The reaction O-H* + Ru(EtCp)2 → O-Ru(EtCp)* + EtCpH (Ru(EtCp)2 = bis(ethylcyclopentadienyl)ruthenium) at a full inhibitor layer of butylphosphonic acid (bound by BuPO3H2 + OH* → PC4H10O3* + H2O; 5.4 per nm²) on amorphous Al2O3 with 7.2×10¹⁴ OH/cm² (surface cell area 1.11 nm²) was studied in HSE06-D3(BJ)//r2SCAN+rVV10 (remark: not checked against measurements; from a constrained structure, not a true saddle; one patch of a glass that a learned potential made; the reference layer relaxed to a lower form; the slab has a lower form), where its ETS − E(separated reactants) equals 12.15 eV, its activation barrier from the adsorbed state equals 12.88 eV and its ΔETS = ETS(with inhibitor) − ETS(without inhibitor), best site on each surface equals 11.19 eV. The reaction [CH3O3S]* + Mo(CO)6 → [CH3O3S]Mo(CO)5* + CO at a full inhibitor layer of methanesulfonic acid (bound by MeSO3H + NH2* → CH3SO3* + NH3; 3.4 per nm²) on amorphous Si3N4 with 4.3×10¹⁴ cm⁻² NH2 and 4.3×10¹⁴ cm⁻² NH (surface cell area 1.16 nm²) was studied in r2SCAN+rVV10 (remark: not checked against measurements; its edge-sharing tetrahedra may be unusually reactive; one patch of a glass that a learned potential made; the slab has a lower form), where its ETS − E(separated reactants) equals 0.71 eV, its activation barrier from the adsorbed state equals 1.38 eV, its ΔEr for forming the adsorbed products from the non-interacting reactants equals 0.48 eV and its ΔE, separated reactants → separated products equals 0.49 eV. The reaction Ru(EtCp)2 → Ru(EtCp)* + EtCp* (Ru(EtCp)2 = bis(ethylcyclopentadienyl)ruthenium) at a full inhibitor layer of aniline (bound by aniline → C6H6N* + ½ H2; 2.0 per nm²) on clean Co(0001) (surface cell area 1.47 nm²) was studied in optB88-vdW//r2SCAN+rVV10 (remark: not checked against measurements; from a constrained structure, not a true saddle; the inhibitors move aside, over an unknown barrier), where its ETS − E(separated reactants) equals 0.64 eV, its activation barrier from the adsorbed state equals 1.93 eV and its ΔETS = ETS(with inhibitor) − ETS(without inhibitor), best site on each surface equals 1.09 eV. Within HSE06-D3(BJ)//r2SCAN+rVV10, the reaction O-H* + Ru(EtCp)2 → O-Ru(EtCp)* + EtCpH (Ru(EtCp)2 = bis(ethylcyclopentadienyl)ruthenium) at a full inhibitor layer of HCOOH (bound by HCOOH + OH* → CHO2* + H2O; 4.1 per nm²), less one molecule per cell, on amorphous SiO2 with 4.1×10¹⁴ OH/cm² (surface cell area 1.45 nm²) (remark: not checked against measurements; from a constrained structure, not a true saddle; one patch of a glass that a learned potential made; the slab has a lower form) is found to have an ETS − E(separated reactants) of 2.29 eV and an activation barrier from the adsorbed state of 3.20 eV.